Crystal; Case; Method; Remark; Change in E_ads with respect to the pristine surface (positive = less strongly bound) [eV]
Sc(acac)3 adsorbed on Al/Sc-terminated Al3Sc(111) precovered with 15.3 Al per nm²; 2.03 nm² cell, acac: acetylacetonate; RPBE//rev-vdW-DF2; "the same calculation in rev-vdW-DF2 missed its lab check on clean surfaces; the surface itself rearranges; an adsorbed state may be short-lived; it binds differently on the clean surface"; -0.24